Simulation summary

crystal, symmetry, system, method, remark, result
ScAgW₂O₈, I4̄m2, at a pressure of 7.5 GPa, hybrid DFT (HSE06), -, theoretical energy gap 2.72 eV
Ge₇S₅SeTe, R3m, -, hybrid DFT (HSE06), -, theoretical energy gap 0.42 eV
KLiCu₂Br₄, I222, uniaxial [010] strain of -1%, DFT (PBEsol), without LO-TO splitting, ω_max(Γ) 304 cm^-1
Mg₂CuGaSe₄, I4̄2m, uniaxial [110] strain of +0.8%, DFT (LDA), -, theoretical energy gap 0.86 eV
CaZn₅As₄, P3̄m1, -, DFT (PBEsol), -, theoretical energy gap 0.00 eV
CdCN₂, R3̄m, "+1% biaxial strain parallel to (0001), zero out-of-plane strain", GW (G₀W₀@HSE06), -, theoretical energy gap 4.16 eV
NiAlSn, F4̄3m, -, PET-OMat-S (machine-learned potential), -, average volume per atom 17.5 A^3/atom
Na₂SrOsO₆, Fm3̄m, -, MN15-L, doubtful, hole effective mass m_h* harmonically averaged over directions 2.727 mₑ